Simulation summary

1. single Mo adatom on Ta-substituted Cu(100) (Ta in 1/4 of the top layer): r2SCAN+rVV10 (remark: this method missed its lab check on metal adatoms; a lower site may have been missed; the adatom is metastable, as it's lower once it enters or rearranges the surface; the adatom is partly embedded, or the surface buckles under it; the added element's arrangement is assumed) adsorption energy referenced to the isolated gas-phase atom (negative if bound) -4.546 eV
2. isolated Ru adatom on a monolayer of Ir grown pseudomorphically on Ru(0001): r2SCAN+rVV10 (remark: this method missed its lab check on metal adatoms; functionals disagree on its spin; the added element's arrangement is assumed) adsorption energy referenced to the isolated gas-phase atom (negative if bound) -4.899 eV
3. a single Mo adatom on Mo(110) with Ta in a quarter of its top layer: RPBE (remark: the same calculation in r2SCAN+rVV10 missed its lab check on metal adatoms; the added element's arrangement is assumed) adsorption energy referenced to the isolated gas-phase atom (negative if bound) -4.715 eV